DFT results

HSE06 predicts that orthorhombic NaHg2GaS4 [Fmm2] has a calculated E_gap of 1.80 eV.

HSE06 predicts that cubic Gd3SnS [Pm-3m] has a calculated E_gap of 0.00 eV.